1. GaLiAg2F6 (space group #225), lattice parameters set to K2LiGaF6 values: HSE06+BSE ground-state direct-exciton binding energy 1.858 eV, refractive index at 589 nm including excitonic effects 1.674
2. Pt5InP (space group P4/mmm): PET-OMat-S (machine-learned potential) formation energy from the elements -0.4 eV atom⁻¹
3. Ag2B2SeTe3 (space group #5): MACE-MPA-0 (machine-learned potential) formation energy from the elements 0.1 eV atom⁻¹
4. Pb2Ru (space group #140), 4.5 GPa: OFR2 calculated energy band gap 0.0 eV
5. MnRb2Cl5Br (space group #107): HSE06 cell volume per atom 29 Å^3/atom
6. MAX-phase GaV2C, -1.5% biaxial strain parallel to (0001): HSE06 frequency of the lowest Γ-point optical mode (negative values denote imaginary frequencies) 101.6 cm^-1
7. TiAu2Sn (space group P4/mmm): r2SCAN 300 K lattice-scattering resistivity in the basal plane 39.61 μΩ-cm, c-axis electron-phonon resistivity at 300 K 26.99 μΩ-cm, λ 0.528, electron mean free path λ (300 K) 3.825 nm
8. antiperovskite InCo3N, lattice parameters set to Co3PdN values: PBEsol+DMFT max. long-lived d moment (PM state) 0.512 Bohr magnetons, largest instantaneous d-electron local moment 1.481 Bohr magnetons, quasi-particle mass in units of the bare band mass 2.066